| Crystal | System | Theory | Remark | log10(rate on TiN(100) / rate on SiO2) at 250 °C |
|---|---|---|---|---|
| TiN(100) (bare) versus OH-terminated a-SiO2 at 4.1 per nm² | initial uptake of WCl5 after the inhibitor (dimethylamino)trimethylsilane (100 Pa; a layer with a one-molecule gap in each cell wherever it stays), precursor partial pressure 10 Pa | transition-state theory on r2SCAN+rVV10 (no better than guessing on published processes) | this method missed its lab check on sticking probabilities; first steps on ideal surfaces, not a film's selectivity; one patch of a glass that a learned potential made; the slab has a lower form; this approach missed its lab check on selectivity | 2.9 |